First-principles data

amorphous SiO2 with a free OH density of 1.4 nm⁻², etch step (*O)3Si(OH) + HF(g) + HF(g) → (*O)3SiF + HF(g) + H2O(g) (HF replacing OH, with a second HF as the proton's relay), at the silicon atom originally bound to oxygen at 1.62, 1.64, 1.64 and 1.66 Å, with the 1.62 Å bond being cleaved, 1.45 nm² slab model | r2SCAN+rVV10 (remark: not checked against measurements; one patch of a glass that a learned potential made; one site of one small amorphous model; the surface is metastable, as it has a lower form) | pre-reaction coadsorption energy of the two molecules (negative values indicate binding) -1.04 eV
Ge(100)(2×1) with two H atoms per dimer (one on each Ge), etch step (*Ge)2(*GeH)GeH + HF(g) + NH3(g) → (*Ge)2(*GeH)GeF + H2(g) + NH3(g) (HF replacing H, with NH3 as the proton's relay), lateral cell size: 1.28 nm² | r2SCAN+rVV10 (remark: not checked against measurements) | pre-reaction coadsorption energy of the two molecules (negative values indicate binding) -1.04 eV | reaction energy from separated reactants to separated products -0.37 eV | energy change on forming the adsorbed products from the separated reactants -0.84 eV | ΔE for desorbing both volatile reaction products 0.47 eV
Si0.5Ge0.5(100)(2×1) with one H per dimer atom, etch step (*Ge)2(*GeH)SiF + HF(g) + H2O(g) → (*Ge)2SiF2 + *GeH2 + H2O(g) (HF breaking the Si-Ge dimer bond, with H2O as the proton's relay), site with one Si atom initially bonded to one F (1.61 Å) and three Ge (2.38, 2.39, 2.45 Å), 1.22 nm² surface cell | rev-vdW-DF2//r2SCAN+rVV10 (remark: not checked against measurements; one random arrangement of the alloy) | ΔEco-ads of the two molecules prior to reaction (negative means binding) -0.80 eV | reaction energy from the separated reactants to the separated products -1.29 eV | energy of the adsorbed product state with respect to the separated reactants -1.47 eV | ΔE_des of the gaseous product 0.18 eV
Si(100)-(2×1), with one H on each dimer atom, etch step (*Si)SiF3 + HF(g) + NH3(g) → *SiH + NH3(g) + SiF4(g) (HF breaking the last Si-Si back bond, with NH3 as the proton's relay; once the site has reacted with 2 HF), 1.18 nm² cell | ωB97M-V//r2SCAN+rVV10 with a CCSD(T) cluster correction (remark: not checked against measurements) | ΔEco-ads of the two molecules prior to reaction (negative means binding) -0.85 eV | reaction energy from the separated reactants to the separated products -1.54 eV | energy of the adsorbed product state with respect to the separated reactants -2.05 eV | energy change on desorption of both gaseous products 0.51 eV
β-Si3N4(0001) with 6.0 NH2 and 6.0 NH per nm², reaction N-HfCl3* + NH3 + NH3 → N-HfCl2(NH2)* + NH3·HCl (co-reactant's ligand exchange; following N-H* + HfCl4 → N-HfCl3* + HCl; the grafted Hf is bonded to one N and three NH2 of the surface), 1.50 nm² cell | r2SCAN+rVV10 (remark: not checked against measurements) | joint adsorption energy of the two molecules in the pre-reaction state, bound if negative -0.94 eV | pre-desorption reaction energy, from separated reactants to adsorbed products -0.46 eV
AlN(10-10), with one NH2 on each top Al and one H on each top N, reaction N-AlMe(OiPr)* + NH3 + NH3 → N-Al(NH2)(OiPr)* + CH4 + NH3 (co-reactant's ligand exchange; following N-H* + AlMe2(OiPr) → N-AlMe(OiPr)* + CH4; the grafted Al is bonded to one N and one NH2 of the surface), 0.93 nm² cell | rev-vdW-DF2//r2SCAN+rVV10 (remark: not checked against measurements) | joint adsorption energy of the two molecules in the pre-reaction state, bound if negative -0.80 eV | reaction energy from separated reactants to separated products -0.29 eV | reaction energy ΔE, separated reactants → separated products, at the most favorable site found -1.07 eV | pre-desorption reaction energy, from separated reactants to adsorbed products -0.91 eV | overall ΔE for desorbing the two volatile by-products 0.61 eV
OH-covered amorphous HfO2 (6.7 nm⁻²), etch step *Hf + *OH + HCl(g) + H2O(g) → *Hf-Cl + H2O(g) + H2O(g) (HCl turning OH into H2O, with H2O as the proton's relay), in-plane supercell area: 1.19 nm2 | rev-vdW-DF2//r2SCAN+rVV10 (remark: not checked against measurements; one patch of a glass that a learned potential made) | ΔEco-ads of the two molecules prior to reaction (negative means binding) -1.08 eV | reaction energy from the separated reactants to the separated products -0.51 eV | ΔE_rxn (separated reactants → separated products, most favourable site found) -0.64 eV | energy of the adsorbed product state with respect to the separated reactants -1.63 eV | energy change on desorption of both gaseous products 1.12 eV
GaN(0001), with three F for every four top Ga atoms, etch step *GaF2 + *N + HF(g) + H2O(g) → *GaF2-F + *N-H + H2O(g) (HF splitting its H-F bond over GaF2 and N, with H2O as the proton's relay), in-plane supercell area: 1.05 nm2 | rev-vdW-DF2//r2SCAN+rVV10 (remark: not checked against measurements; the polar slab has an unscreened field) | ΔEco-ads of the two molecules prior to reaction (negative means binding) -2.77 eV